First-principles data

- TlHgGaCl$_4$ in C2/m, #12: r²SCAN+rVV10 calculated band gap 3.3 eV
- Y$_5$RhS$_4$ in I4/mmm, #139: HSE06 calculated band gap 0.0 eV
- Ba$_2$GeSi$_2$ in C2/m, #12: HSE06 calculated band gap 0.0 eV
- La2GdSbO7 in Imma: HSE06 calculated band gap 4.4 eV
- C$_{22}$H$_{22}$Cl$_2$CuN$_2$O$_8$S$_2$ in P$\bar{1}$, #2: HSE06 calculated band gap 3.0 eV
- AgTiF$_6$ in P$\bar{1}$, #2: HSE06 calculated band gap 3.0 eV
- Nb$_2$RuAl$_3$ in P6$_3$/mmc, #194: r2SCAN calculated band gap 0.0 eV
- C$_{15}$H$_{13}$Cl$_2$NO$_2$ in P$\bar{1}$, #2: HSE06 calculated band gap 4.0 eV
- RaAl$_2$Se$_4$ in I422, #97: r²SCAN+rVV10 calculated band gap 3.6 eV
- Li3Np3TiS8 in R-3m: HSE06 calculated band gap 0.3 eV
- ordered LaZr$_{0.5}$Ti$_{0.5}$Ir in Ibam, #72: r2SCAN calculated band gap 0.0 eV
- CsRbGeSe$_2$S in C2/m, #12: HSE06 calculated band gap 3.0 eV
- Cs2Pm2PaSe6 in C2/m: HSE06 (remark: 4f levels left out) calculated band gap 2.0 eV
- Tl$_3$Co$_2$F$_7$ in C2, #5: HSE06 calculated band gap 4.3 eV
- BaNiF$_4$ in Cmc2$_1$, #36: HSE06 calculated band gap 6.2 eV
- ScCrCo$_2$Sb$_2$ in Pmn2$_1$, #31: r2SCAN calculated band gap 0.0 eV